Simulation summary

[PBEsol] HfCdMg5O8 [#71]: mean electron mass = 0.33 electron masses
[PBEsol] BaCsCO3F [#187]: mean electron mass = 0.52 electron masses
[r2SCAN+SOC] AgLuFr2I2Br4 [#139]: mean electron mass = 0.27 electron masses
[PBEsol] Cd3ZnP8 [#1]: mean electron mass = 0.48 electron masses